Within r2SCAN+rVV10, the (114) surface of AgGaSnS4 (I-4) is found to have a surface energy σ of 0.69 J m⁻².
Within r²SCAN, B$_{2}$BaGa$_{2}$O$_{7}$(1 0 0) (Cmcm) is found to have a surface energy σ of 1.06 J m⁻².
The (111) surface of Y2Zr3Si4 (P41212) was studied in r²SCAN, where its surface energy σ equals 1.83 J m⁻².
Within r2SCAN+rVV10, Bi$_{2}$CdSi(1 0 3) (I$\bar{4}$2d) is found to have a surface energy σ of 0.51 J m⁻².
Within r2SCAN+rVV10, the (001) surface of PaAs2 (P4/nmm) is found to have a surface energy σ of 0.95 J m⁻².
Cu$_{3}$Dy$_{3}$Sb$_{4}$(4 1 1) (I$\bar{4}$3d) was studied in r²SCAN, where its surface energy σ equals 1.12 J m⁻².
Within r2SCAN+rVV10, a (211) slab of tetragonal LiAlSnSe<sub>4</sub> (I-4) (remark: perhaps lowered by a distortion) is found to have a surface energy σ of 0.63 J m⁻².
Within r²SCAN, AlPtY$_{4}$(1 1 0) (F$\bar{4}$3m) is found to have a surface energy σ of 1.25 J m⁻².
Within r²SCAN, Ga$_{2}$S$_{4}$Zn(1 0 1) (P$\bar{4}$2m) (remark: may be polar) is found to have a surface energy σ of 0.75 J m⁻².
Within r²SCAN, Cu$_{2}$S$_{2}$Se$_{2}$SiZn(1 0 $\bar{1}$) (C2) is found to have a surface energy σ of 0.62 J m⁻².
The (10-1) surface of Sr2Al2Si3 (C2/m) was studied in r²SCAN, where its surface energy σ equals 0.70 J m⁻².
CCo$_{6}$Zr$_{2}$(1 0 0) (Fm$\bar{3}$m) was studied in r²SCAN, where its surface energy σ equals 2.36 J m⁻².
Within r²SCAN, Cr$_{2}$Nb$_{4}$Si$_{5}$(1 0 0) (Ibam) is found to have a surface energy σ of 2.14 J m⁻².
CdCu$_{2}$GeTe$_{4}$(1 1 2) (I$\bar{4}$2m) was studied in r²SCAN (remark: may be polar), where its surface energy σ equals 0.39 J m⁻².
Within r²SCAN, CrO$_{6}$Sc$_{3}$(21$\bar{3}$1) (R$\bar{3}$) is found to have a surface energy σ of 1.53 J m⁻².
Within r2SCAN+rVV10, BiInSe(3 0 1) (Pnma) (remark: perhaps lowered by a distortion) is found to have a surface energy σ of 0.57 J m⁻².
Within r²SCAN, the (101) surface of Fe5Co (P4/mmm) is found to have a surface energy σ of 2.69 J m⁻².
HfN$_{4}$Zr$_{2}$(0 0 1) (Cmcm) was studied in r²SCAN, where its surface energy σ equals 1.30 J m⁻².
Within r²SCAN, Co$_{16}$Zn$_{7}$Zr$_{6}$(1 0 0) (Fm$\bar{3}$m) is found to have a surface energy σ of 1.86 J m⁻².
Within r²SCAN, the (114) surface of scheelite-type BaWO4 (I41/a) is found to have a surface energy σ of 0.55 J m⁻².
Within r²SCAN, the (001) surface of DyMnFe (Imma) is found to have a surface energy σ of 1.53 J m⁻².
The (01-14) surface of Y3Zr2N4 (P-3m1) was studied in PBEsol, where its surface energy σ equals 1.26 J m⁻².
The (20-21) surface of Ti2InC (P63/mmc) was studied in r²SCAN, where its surface energy σ equals 1.97 J m⁻².
BaNb$_{2}$O$_{6}$(1 0 0) (Pmma) was studied in r²SCAN, where its surface energy σ equals 0.82 J m⁻².